formula, space group, functional, remark, top optical phonon [cm-1]
Cd₆Be₂Se₅Te₃, #156, r2SCAN, without LO-TO splitting, 529